Computed values

formula & case & method & remark & ¹⁷O quadrupole coupling constant (C_Q) [MHz] \\
\hline
amorphous InGaZnO4 & O atom (bonded to 2 In and 1 Ga at 1.83 to 2.18 Å), defect-free, quenched sample 8 & r²SCAN with semicore states & such values missed their lab check; a learned potential made the glass & 5.68 \\